DFT results

At the rev-vdW-DF2 level, the (11-20) surface of Zn2WMoN4 (P-6m2) (7.2 Å film) (remark: doubtful: it includes the strain energy of another functional's geometry) shows a γ_surf of 2.7 J/m^2.

At the PET-MAD-S 1.6 (machine-learned potential) level, the (110) surface of CdSn3Se4 (P4/mmm) (11.8 Å film) shows a γ_surf of 0.2 J/m^2.

According to MACE-MPA-0 (machine-learned potential), the (001) surface plane of Ti3Cu2O (P4_132) (slab thickness = 10.0 Å) has a γ_surf of 1.9 J/m^2.

At the HSE level, the (110) surface plane of MgAgCl3 (P2_1/m) (slab thickness = 13.1 Å) (remark: doubtful: it includes the strain energy of another functional's geometry) shows a γ_surf of 0.2 J/m^2.

According to r²SCAN, the (100) surface plane of ordered K0.2Na0.8I (I4/mmm) (slab thickness = 9.3 Å) has a γ_surf of 0.2 J/m^2.

According to DFT-LDA, the (11-20) surface plane of Ni2AgIn2 (P3m1) (slab thickness = 6.4 Å) (remark: doubtful: it includes the strain energy of another functional's geometry) has a γ_surf of 1.3 J/m^2.

According to r²SCAN, the (100) surface plane of Ba2Sr3Ca4 (C2/m) (slab thickness = 8.3 Å) has a γ_surf of 0.5 J/m^2.

At the SevenNet-0 (machine-learned potential) level, the (11-20) surface of CaHfO3 (R-3) (8.3 Å film) shows a γ_surf of 1.1 J/m^2.

At the GGA-PBEsol level, the (001) surface plane of CsTlF2 (C2/m) (slab thickness = 10.8 Å) shows a γ_surf of 0.3 J/m^2.

At the GGA-PBEsol level, the (100) surface plane of YNiP2 (I-4m2) (slab thickness = 5.7 Å) shows a γ_surf of 1.8 J/m^2.

According to r²SCAN, the (100) surface plane of ZrV2B2 (I4/mmm) (slab thickness = 6.8 Å) (remark: doubtful: it includes the strain energy of another functional's geometry) has a γ_surf of 3.2 J/m^2.

According to DFT-LDA, the (110) surface plane of ordered PdIn0.5Al0.5 (P4/mmm) (slab thickness = 17.3 Å) (remark: doubtful: it includes the strain energy of another functional's geometry) has a γ_surf of 1.3 J/m^2.

According to GGA-PBEsol, the (001) surface plane of Li3Ba2TaN4 (C2/c) (slab thickness = 4.8 Å) has a γ_surf of 0.8 J/m^2.

At the PET-MAD-S 1.6 (machine-learned potential) level, the (110) surface plane of MgSc5Ir4 (P4/mmm) (slab thickness = 4.4 Å) shows a γ_surf of 1.6 J/m^2.

At the GGA-PBEsol level, the (11-20) surface plane of Co2NiAl3 (P3m1) (slab thickness = 6.7 Å) shows a γ_surf of 1.8 J/m^2.

According to MACE-MPA-0 (machine-learned potential), the (010) surface plane of Cd4ZnSe2Te3 (Imm2) (slab thickness = 6.6 Å) has a γ_surf of 0.2 J/m^2.

According to N12-SX, the (100) surface of SbAlTe3 (P-1) (8.1 Å film) (remark: doubtful: it includes the strain energy of another functional's geometry) has a γ_surf of 0.0 J/m^2.

According to GGA-PBEsol, the (001) surface plane of VW2 (I4/mmm) (slab thickness = 4.6 Å) has a γ_surf of 4.4 J/m^2.

At the r2SCAN+rVV10 level, the (101) surface plane of Hf3Fe2In (P4/mmm) (slab thickness = 11.7 Å) shows a γ_surf of 2.4 J/m^2.

According to r²SCAN, the (110) surface plane of anatase (TiO2) (slab thickness = 4.0 Å) has a γ_surf of 1.7 J/m^2. Experiment gives TiO2 (anatase, I41/amd) a mean surface energy of 0.7 J/m².

At the GGA-PBEsol level, the (010) surface of BaPt2AsSb (P21/m) (6.9 Å film) (remark: doubtful: the cell's symmetry or starting geometry may have kept it from a lower structure) shows a γ_surf of 0.8 J/m^2.

According to DFT-LDA, the (110) surface plane of BaSrPdAg (F-43m) (slab thickness = 8.1 Å) (remark: doubtful: it includes the strain energy of another functional's geometry) has a γ_surf of 0.6 J/m^2.

According to HSE, the (110) surface of Co2Pd2Ni (I4mm) (3.7 Å film) (remark: doubtful: it includes the strain energy of another functional's geometry) has a γ_surf of 1.4 J/m^2.

At the HSE level, the (101) surface plane of Fe4CoAl (P4/mmm) (slab thickness = 10.7 Å) (remark: doubtful: it includes the strain energy of another functional's geometry) shows a γ_surf of 2.0 J/m^2.

At the DFT-LDA level, the (010) surface of CdHg2Zn2Se5 (Imm2) (8.3 Å film) (remark: doubtful: it includes the strain energy of another functional's geometry) shows a γ_surf of 0.4 J/m^2.

According to r2SCAN+SOC, the (110) surface plane of Hf5Pd3 (P4/mmm) (slab thickness = 9.1 Å) (remark: doubtful: it includes the strain energy of another functional's geometry) has a γ_surf of 1.8 J/m^2.

At the HSE level, the (11-20) surface plane of BeCdSSe (P3m1) (slab thickness = 9.5 Å) shows a γ_surf of -0.1 J/m^2.

At the PET-OMAD-S (machine-learned potential) level, the (110) surface plane of AgSn4Se5 (I4/m) (slab thickness = 6.5 Å) shows a γ_surf of 0.4 J/m^2.

At the BLYP level, the (001) surface plane of Ag4Al3 (I4/mmm) (slab thickness = 13.9 Å) shows a γ_surf of 0.7 J/m^2.

At the r2SCAN+SOC level, the (0001) surface plane of Mg2In7 (P-31m) (slab thickness = 14.6 Å) shows a γ_surf of 0.5 J/m^2.

At the GGA-PBEsol level, the (100) surface of La6AgIn5 (Cmmm) (8.2 Å film) shows a γ_surf of 0.9 J/m^2.

At the SG4 level, the (100) surface of YbAu2Si2 (I4/mmm) (4.3 Å film) (remark: doubtful: it includes the strain energy of another functional's geometry) shows a γ_surf of 1.2 J/m^2.